Crystal, Space group, System, Functional, Average nearest-neighbor distance ⟨dNN⟩ [angstrom], ⟨d⟩ from the Ta site to its 8 NNs [angstrom]
TaNbMn2, P4/mmm, in the HfNbMn2 lattice, r2SCAN, 2.683, 2.681